When an O atom (bonded to 1 In, 1 Ga and 2 Zn; 3.56 Å from the defect) at interstitial H (charge -1; as a hydroxyl; nearest metals Zn at 2.4 Å, In at 2.6 Å, In at 2.7 Å, Ga at 2.9 Å and Zn at 2.9 Å) in amorphous In-Ga-Zn oxide (In:Ga:Zn = 1:1:2) is calculated with r2SCAN (remark: such values missed their lab check; a learned potential made the glass; it may ionize in a larger cell; metals trap two of the electrons, and in HSE06 such forms are almost never as stable as charge +1; includes a lasting rearrangement of the glass), the quadrupole coupling C_Q of ¹⁷O is -1.66 MHz and the field-gradient asymmetry η is 0.42. We ran r2SCAN on an O atom (bonded to 1 In and 2 Zn; 1.98 Å from the defect) at interstitial H (charge -1; as a hydroxyl; nearest metals Zn at 2.5 Å, In at 2.6 Å, In at 2.8 Å, Zn at 2.8 Å and In at 3.5 Å) in non-crystalline In-Zn oxide of metal composition In:Zn = 1:1 (remark: such values missed their lab check; a learned potential made the glass; it may ionize in a larger cell; metals trap two of the electrons, and in HSE06 such forms are almost never as stable as charge +1; includes a lasting rearrangement of the glass) and found that its quadrupole coupling C_Q of ¹⁷O is 3.36 MHz and its field-gradient asymmetry η is 0.59. When an O atom (bonded to 1 In and 3 Zn; to 1 In and 2 Zn without the defect; 2.99 Å from the defect) at an O vacancy holding two H (charge +2; as one H on metal and a hydroxyl; the missing O was bonded to 1 Ga and 3 Zn; nearest metals Zn at 1.9 Å, Zn at 2.0 Å, Zn at 2.3 Å, Ga at 3.1 Å and Zn at 3.4 Å) in a-In–Ga–Zn–O with cation ratio In:Ga:Zn = 2:1:3 is calculated with r2SCAN (remark: such values missed their lab check; a learned potential made the glass), the quadrupole coupling C_Q of ¹⁷O is 3.69 MHz and the field-gradient asymmetry η is 0.49. When an O atom (bonded to 3 Ga at 1.87 to 2.03 Å) in non-crystalline In-Ga oxide of metal composition In:Ga = 1:5 (defect-free, quenched sample 5) is calculated with HSE06 on r²SCAN geometries (remark: such values missed their lab check; a learned potential made the glass), the quadrupole coupling C_Q of ¹⁷O is 5.52 MHz. We ran HSE06 on r²SCAN geometries on an O atom (bonded to 3 In and 2 Zn; to 3 In and 1 Zn without the defect; 3.14 Å from the defect) at an O vacancy holding one H (charge +1; as H on metal; the missing O was bonded to 1 In and 3 Zn; nearest metals In at 2.0 Å, Zn at 2.1 Å, Zn at 2.3 Å, Zn at 3.1 Å and Zn at 3.2 Å) in non-crystalline In-Zn oxide of metal composition In:Zn = 1:5 (remark: such values missed their lab check; a learned potential made the glass) and found that its quadrupole coupling C_Q of ¹⁷O is -1.76 MHz. When an O atom (bonded to 3 In; 3.38 Å from the defect) at interstitial H (charge +1; as a hydroxyl; nearest metals In at 2.6 Å, In at 2.7 Å, In at 2.8 Å, In at 2.9 Å and In at 2.9 Å) in am-In2O3 is calculated with r2SCAN (remark: such values missed their lab check; a learned potential made the glass), the quadrupole coupling C_Q of ¹⁷O is 4.35 MHz and the field-gradient asymmetry η is 0.38. We ran r2SCAN on an O atom (bonded to 3 In and 1 Ga; 3.54 Å from the defect) at interstitial H (charge +1; as a hydroxyl; nearest metals In at 2.4 Å, In at 2.6 Å, In at 2.6 Å, In at 2.8 Å and In at 2.9 Å) in non-crystalline In-Ga oxide of metal composition In:Ga = 3:1 (remark: such values missed their lab check; a learned potential made the glass) and found that its quadrupole coupling C_Q of ¹⁷O is -1.05 MHz and its field-gradient asymmetry η is 0.38. When an O atom (bonded to 1 Ga and 2 Zn at 1.81 to 2.00 Å) in non-crystalline Ga-Zn oxide of metal composition Ga:Zn = 1:2 (defect-free, quenched sample 5) is calculated with r2SCAN (remark: such values missed their lab check; a learned potential made the glass; the sign means little, as η is near 1), the quadrupole coupling C_Q of ¹⁷O is 4.82 MHz and the field-gradient asymmetry η is 1.